Al2InAuPd2Ti3Li2 (Imm2, orthorhombic) | HSE06 | magnetic moment per atom 0.0 μ_B/atom
MgCa3B8O16 (P21, monoclinic) | r²SCAN | magnetic moment per atom 0.0 μ_B/atom
Al3Ni2Ge (Pn-3m, cubic) | r²SCAN | magnetic moment per atom 0.0 μ_B/atom
Re2WSi5 (P4/mmm, tetragonal) | r²SCAN | magnetic moment per atom 0.0 μ_B/atom